Simulation summary

With r²SCAN, we obtain for ilmenite LiNbO3 an energy relative to the P4mm phase of -52.84 meV atom⁻¹.